First-principles data

r2SCAN+rVV10 gives polar orthorhombic HfO2 (space group Pca2_1) with 3.12% of the cations replaced by In and 3.12% by Ta (stress-free, one quasi-random Hf30InTaO64 cell, uniform polarization reversal with the polar and spacer layers swapping roles) (remark: not checked against measurements) a ferroelectric switching barrier of 82.0 meV per formula unit, an energy of the switched state relative to the initial state, with the dopant sites unchanged of -0.3 meV per formula unit and a half the switched polarization along c of 53.9 μC/cm2.
r2SCAN+rVV10 gives polar orthorhombic (Pca21) ZrO2 with Lu on 6.25% of the cation sites and Nb on 6.25% of the cation sites (stress-free, one quasi-random Zr28Lu2Nb2O64 cell, uniform polarization reversal with the polar and spacer layers swapping roles) (remark: not checked against measurements; the band's highest image may be no saddle; another path to the same state is lower) a ferroelectric switching barrier of 99.1 meV per formula unit.
r²SCAN predicts that calcium- and hafnium-codoped wurtzite GaN, with 25% and 25% of cation sites occupied, respectively (stress-free, one quasi-random Ga24Ca12Hf12N48 cell, lowest unconstrained path found for polarization reversal in 48 formula units) (remark: not checked against measurements) has a ferroelectric switching barrier of 46.2 meV per formula unit.
PBEsol gives wurtzite-type Ga0.75Sc0.25N with boron substituted on 8.33% of the cation sites (stress-free, one quasi-random Ga32Sc12B4N48 cell, uniform polarization reversal through the layered hexagonal structure) (remark: not checked against measurements) a ferroelectric switching barrier of 236.6 meV per formula unit and an energy of the switched state relative to the initial state, with the dopant sites unchanged of 1.2 meV per formula unit.
r²SCAN predicts that wurtzite-type Ga0.75Sc0.25N with lutetium substituted on 2.08% of the cation sites (stress-free, one quasi-random Ga35Sc12LuN48 cell, lowest unconstrained path found for polarization reversal in 48 formula units) (remark: not checked against measurements) has a ferroelectric switching barrier of 86.8 meV per formula unit.
r2SCAN+rVV10 gives vacancy-compensated Al-doped Pca2₁ HfO2, Al on 6.25% of cation sites and vacancies on 1.56% of O sites ((111) film at -2% biaxial strain, one quasi-random Hf30Al2O63 cell, uniform polarization reversal with oxygen crossing the cation planes, through Pbcm) (remark: not checked against measurements; the polar phase is strongly distorted) a ferroelectric switching barrier of 137.7 meV per formula unit, an energy of the switched state relative to the initial state, with the dopant sites unchanged of 11.5 meV per formula unit, a half the switched polarization along c of 76.7 μC/cm2 and a spontaneous polarization Ps perpendicular to the film plane of 46.3 μC/cm2.
LDA predicts that vacancy-compensated Sc-doped Pca2₁ Hf0.5Zr0.5O2, Sc on 6.25% of cation sites and vacancies on 1.56% of O sites ((001) film at 0% biaxial strain, one quasi-random Hf15Zr15Sc2O63 cell, uniform polarization reversal with oxygen crossing the cation planes, through Pbcm) (remark: not checked against measurements) has a ferroelectric switching barrier of 150.2 meV per formula unit, an energy of the switched state relative to the initial state, with the dopant sites unchanged of 2.2 meV per formula unit and a half the switched polarization along c of 66.6 μC/cm2.
r2SCAN+rVV10 predicts that wurtzite-type Al0.75Sc0.25N with gallium substituted on 8.33% of the cation sites ((0001) film at +1% biaxial strain, one quasi-random Al32Sc12Ga4N48 cell, lowest unconstrained path found for polarization reversal in 48 formula units) (remark: not checked against measurements) has a ferroelectric switching barrier of 71.0 meV per formula unit.
PBEsol gives Pca2₁ ZrO2 with 12.5% Al on cation sites and 6.25% F on anion sites (stress-free, one quasi-random Zr28Al4O60F4 cell, lowest unconstrained path found for polarization reversal in 32 formula units) (remark: not checked against measurements; the polar phase is strongly distorted; a more distorted form of the stress-free polar phase is lower) a ferroelectric switching barrier of 29.2 meV per formula unit.
LDA gives calcium- and silicon-codoped wurtzite GaN, with 16.7% and 16.7% of cation sites occupied, respectively (stress-free, one quasi-random Ga32Ca8Si8N48 cell, uniform polarization reversal through the layered hexagonal structure) (remark: not checked against measurements) a ferroelectric switching barrier of 388.2 meV per formula unit, an energy of the switched state relative to the initial state, with the dopant sites unchanged of -2.7 meV per formula unit and a half the switched polarization along c of 129.7 μC/cm2.
HSE06 on r2SCAN+rVV10 geometries gives wurtzite-type AlN with scandium substituted on 8.33% of the cation sites ((0001) film at -3% biaxial strain, one quasi-random Al44Sc4N48 cell, lowest unconstrained path found for polarization reversal in 48 formula units) (remark: not checked against measurements) a ferroelectric switching barrier of 86.5 meV per formula unit.
RPA@r2SCAN on r2SCAN+rVV10 geometries gives ZrO2 in space group Pca2₁ (No. 29) ((001) film at +1% biaxial strain, uniform polarization reversal through the tetragonal structure) (remark: not checked against measurements) a ferroelectric switching barrier of 48.2 meV per formula unit.
r2SCAN+rVV10 gives vacancy-compensated Sc-doped Pca2₁ ZrO2, Sc on 6.25% of cation sites and vacancies on 1.56% of O sites ((001) film at 0% biaxial strain, one quasi-random Zr30Sc2O63 cell, lowest unconstrained path found for polarization reversal in 32 formula units) (remark: not checked against measurements; the path passes a structure below both polar states) a ferroelectric switching barrier of 30.1 meV per formula unit.
PBEsol predicts that wurtzite Al0.75Sc0.25N with Zn on 6.25% of the cation sites and compensating vacancies on 2.08% of the N sites (stress-free, one quasi-random Al33Sc12Zn3N47 cell, uniform polarization reversal through the layered hexagonal structure) (remark: not checked against measurements) has a ferroelectric switching barrier of 90.8 meV per formula unit and an energy of the switched state relative to the initial state, with the dopant sites unchanged of 19.7 meV per formula unit.
HSE06 on r2SCAN+rVV10 geometries predicts that wurtzite-type GaN with yttrium substituted on 50% of the cation sites (stress-free, one quasi-random Ga24Y24N48 cell, uniform polarization reversal through the layered hexagonal structure) (remark: not checked against measurements) has a ferroelectric switching barrier of 146.6 meV per formula unit.
HSE06 on r2SCAN+rVV10 geometries predicts that wurtzite-type GaN with scandium on 33.3% of the cation sites, segregated to every second (0001) plane (stress-free, Ga32Sc16N48 cell, lowest unconstrained path found for polarization reversal in 48 formula units) (remark: not checked against measurements) has a ferroelectric switching barrier of 79.4 meV per formula unit.